First-principles data

Task: estimate the transition-state theory on r2SCAN+rVV10 result for the reaction GeH3CH3(g) → GeH2CH3* + H* (dissociative adsorption) at the two atoms of one dimer (bare Si and bare Si) on otherwise H-covered Si(001)-2×1 (2.36 nm² cell) (remark: this method missed its lab check on barriers).
Answer: log10 of the rate of crossing the barrier in s⁻¹ (from the gas at 1 Torr, per free site, 400 °C) 2.8, log10 of the rate of crossing the barrier in s⁻¹ (from the gas at 1 Torr, per free site, 600 °C) 2.6, log10 of the rate of crossing the barrier in s⁻¹ (from the gas at 1 Torr, per free site, 800 °C) 2.5, log10 of the rate of crossing the barrier in s⁻¹ (from the gas at 1 Torr, per free site, 1000 °C) 2.4, log10 of the rate constant of crossing the barrier in s⁻¹ (from the adsorbed state, 400 °C) 9.9 and log10 of the rate constant of crossing the barrier in s⁻¹ (from the adsorbed state, 600 °C) 10.4

Task: estimate the transition-state theory on rev-vdW-DF2//r2SCAN+rVV10 result for the reaction Ge2H6(g) + H* → GeH3* + GeH4(g) (exchange with a surface group; the molecule's Ge atom gives one of its own H atoms to the leaving group, and takes the surface's) at a surface Ge atom next to Ge on Si(001)-2x1:H (2.36 nm² simulation cell) (remark: not checked against measurements).
Answer: log10 of the rate of crossing the barrier in s⁻¹ (from the gas at 1 Torr, per free site, 400 °C) -5.3, log10 of the rate of crossing the barrier in s⁻¹ (from the gas at 1 Torr, per free site, 600 °C) -3.3, log10 of the rate of crossing the barrier in s⁻¹ (from the gas at 1 Torr, per free site, 800 °C) -2.0, log10 of the rate of crossing the barrier in s⁻¹ (from the gas at 1 Torr, per free site, 1000 °C) -1.0, log10 of the rate constant of crossing the barrier in s⁻¹ (from the adsorbed state, 400 °C) 3.4 and log10 of the rate constant of crossing the barrier in s⁻¹ (from the adsorbed state, 600 °C) 5.8

Q: What does transition-state theory on HSE06-D3(BJ)//r2SCAN+rVV10 give for the reaction O-Zr(C5H5)(NMe2)2* + O3 → O-Zr(NMe2)2(C5H5O3)* (oxidant's insertion; following O-H* + ZrCp(NMe2)3 → O-Zr(C5H5)(NMe2)2* + HNMe2; the grafted Zr is bonded to one O of the surface) on hydroxylated α-cristobalite SiO2(101) with 4.9 single silanols per nm² (1.63 nm² simulation cell) (remark: not checked against measurements; one determinant describes ozone poorly)?
A: The log10 of the rate of crossing the barrier in s⁻¹ (from the gas at 1 Torr, per free site, 100 °C) is -2.3, the log10 of the rate of crossing the barrier in s⁻¹ (from the gas at 1 Torr, per free site, 200 °C) is -1.6, the log10 of the rate of crossing the barrier in s⁻¹ (from the gas at 1 Torr, per free site, 300 °C) is -1.1 and the log10 of the rate of crossing the barrier in s⁻¹ (from the gas at 1 Torr, per free site, 400 °C) is -0.8.

Q: What does transition-state theory on RPBE//r2SCAN+rVV10 give for the reaction SiH2Cl2(g) + H* → SiH2Cl* + HCl(g) (exchange with a surface group; the two bonds swap partners) at a surface C atom on (000-1) face of 4H-SiC terminated by hydrogen (computational cell spanning 0.98 nm^2) (remark: not checked against measurements)?
A: The log10 of the rate of crossing the barrier in s⁻¹ (from the gas at 1 Torr, per free site, 1100 °C) is -10.0, the log10 of the rate of crossing the barrier in s⁻¹ (from the gas at 1 Torr, per free site, 1350 °C) is -8.1 and the log10 of the rate of crossing the barrier in s⁻¹ (from the gas at 1 Torr, per free site, 1600 °C) is -6.6.

Q: What does transition-state theory on HSE06-D3(BJ)//r2SCAN+rVV10 with a ωB97M-V cluster correction give for the etch step (*N)2(*NH)SiF + NH3(g) → (*N)2SiF(NH2)···*NH2 (NH3 adding across the Si-N back bond (to *NH)) on β-Si3N4(0001) with 6.0 NH2 and 6.0 NH per nm² (1.50 nm² cell) (remark: r2SCAN+rVV10 missed its lab check on barriers; a higher saddle may lie on the way)?
A: The log10 of the rate of crossing the barrier in s⁻¹ (from the gas at 1 Torr, per free site, 25 °C) is -32.8, the log10 of the rate of crossing the barrier in s⁻¹ (from the gas at 1 Torr, per free site, 250 °C) is -17.9, the log10 of the rate of crossing the barrier in s⁻¹ (from the gas at 1 Torr, per free site, 600 °C) is -9.8, the log10 of the rate constant of crossing the barrier in s⁻¹ (from the adsorbed state, 25 °C) is -28.5, the log10 of the rate constant of crossing the barrier in s⁻¹ (from the adsorbed state, 250 °C) is -11.7 and the log10 of the rate constant of crossing the barrier in s⁻¹ (from the adsorbed state, 600 °C) is -2.8.

Task: estimate the transition-state theory on rev-vdW-DF2//r2SCAN+rVV10 result for the reaction O-H* + GaMe3 → O-GaMe2* + CH4 (first ligand exchange) on Ge(100)-(2×1) with each dimer carrying OH on one atom and H on the other, OH always on the same side of the row (1.28 nm² simulation cell) (remark: r2SCAN+rVV10 missed its lab check on barriers).
Answer: log10 of the rate of crossing the barrier in s⁻¹ (from the gas at 1 Torr, per free site, 100 °C) -0.2, log10 of the rate of crossing the barrier in s⁻¹ (from the gas at 1 Torr, per free site, 200 °C) -0.2, log10 of the rate of crossing the barrier in s⁻¹ (from the gas at 1 Torr, per free site, 300 °C) -0.2, log10 of the rate of crossing the barrier in s⁻¹ (from the gas at 1 Torr, per free site, 400 °C) -0.1, log10 of the rate constant of crossing the barrier in s⁻¹ (from the adsorbed state, 100 °C) 1.8 and log10 of the rate constant of crossing the barrier in s⁻¹ (from the adsorbed state, 200 °C) 4.1